Simulation summary

Calculations on the reaction HfCl4 → HfCl3* + Cl* (dissociative adsorption) on RuO2(110) surface, no adsorbates or surface termination groups (surface supercell of 1.18 nm²) with r2SCAN+rVV10 (remark: r2SCAN+rVV10's magnetism here may be an artefact) yield a d(Hf–Cl) at the TS (bond cleaved) of 3.24 Å and a lower bound on the TS imaginary frequency of 46 1/cm.

With r2SCAN+rVV10, we obtain for the reaction HfCl4 → HfCl3* + Cl* (dissociative adsorption) on TiN(100) surface, no adsorbates or surface termination groups (surface supercell of 1.16 nm²) (remark: its electronic state is in doubt) a d(Hf–Cl) at the TS (bond cleaved) of 3.96 Å and a lower bound on the TS imaginary frequency of 74 1/cm.

With r2SCAN+rVV10, we obtain for the etch step *HfCl3 + HCl(g) → *HfCl3-Cl + H (on 1 O) (HCl splitting its H-Cl bond) on chlorinated monoclinic HfO2(-111) (2.3 terminal + 6.9 bridging Cl nm⁻²) (cell area 1.31 nm²) (remark: includes the strain of a crowded layer) an interatomic Hf-Cl distance in the activated complex (bond made by the reaction) of 2.86 Å, a r(Cl-H) at the TS, bond broken of 1.64 Å and a lower bound on the magnitude of the transition-state imaginary frequency of 747 1/cm.